LaZnGe (P-6m2) by HSE -> calculated energy gap 0.00 eV
ScCdNi₄ (F-43m), +1% uniaxial deformation along [001] by GGA-PBEsol -> calculated energy gap 0.00 eV